Computed values

2H-MoTe2 [P63/mmc], interstitial Mn
functional: r2SCAN+rVV10
remark: a lower state may be missing
unpaired electrons (charge +1): 4
unpaired electrons (charge 0): 3
local moment on the Mn atom (charge +1, in its PAW sphere): 4.03 μB
local moment on the Mn atom (charge 0, in its PAW sphere): 2.72 μB